r²SCAN gives the Cr-Mn-Co compound CrMn6Co5 (space group Cmmm, orthorhombic) a closest Mn–Co contact distance of 2.45 Å and a closest Cr–Mn contact distance of 2.51 Å.
r²SCAN predicts that the Ba-Pt-Ag-Au compound Ba6PtAgAu (space group P-31c, trigonal) has a closest Ba–Pt contact distance of 3.15 Å, a closest Ba–Au contact distance of 3.27 Å and a closest Ba–Ag contact distance of 3.42 Å.
r²SCAN gives CrPd6Cu3 (space group P21/m) a closest Cr–Pd contact distance of 2.59 Å, a closest Pd–Cu contact distance of 2.59 Å and a shortest Pd–Pd bond length of 2.69 Å.
r²SCAN predicts that the strontium platinum silicide SrPt4Si12 (space group Im-3, cubic) has a shortest Si–Si bond length of 2.38 Å, a closest Pt–Si contact distance of 2.44 Å and a closest Sr–Si contact distance of 3.26 Å.
r²SCAN predicts that the Y-Ir-Ag compound Y3IrAg (space group Fmmm, orthorhombic) has a shortest Ag–Ag bond length of 2.65 Å and a closest Y–Ir contact distance of 2.86 Å.
r²SCAN predicts that the barium thorium iridium oxide Ba2ThIrO6 (space group Fm-3m, cubic) has a closest Ir–O contact distance of 2.00 Å, a closest Th–O contact distance of 2.27 Å and a closest Ba–O contact distance of 3.02 Å.
r2SCAN+rVV10 predicts that the rubidium samarium terbium telluride Rb3Sm2TbTe6 (space group C2/m, monoclinic) has a closest Tb–Te contact distance of 3.11 Å, a closest Sm–Te contact distance of 3.15 Å and a closest Rb–Te contact distance of 3.61 Å.
r²SCAN predicts that the neodymium promethium nitride Nd5Pm3N8 (space group R-3m, rhombohedral) has a closest Pm–N contact distance of 2.56 Å and a closest Nd–N contact distance of 2.57 Å.